A 2D slab of Ga₂Te₂ClI was studied in PBEsol (remark: doubtful), where its conduction band minimum below the vacuum level equals 4.35 eV.